- LaHfGe (Fmmm, no. 69): HSE12s mean atomic volume 26 Å³ per atom
- CaSbO2Cl (P21/m, no. 11), +2% isotropic strain within the (001) plane: r2SCAN calculated Eg 3.7 eV
- Cs2As2TeSSe4 (P1): r2SCAN θD^el 91.93 K
- HfZr2BC (C2/c, no. 15): optB88-vdW calculated Eg 0.0 eV